Calculations on HfIn2MgO12Sc4 in C2, no. 5 with DFT-LDA (remark: doubtful: it includes the strain energy of another functional's geometry) yield a ΔH_mix relative to MgSc6HfO12 (C2) and MgIn6HfO12 (C2) of -5.647 meV atom⁻¹.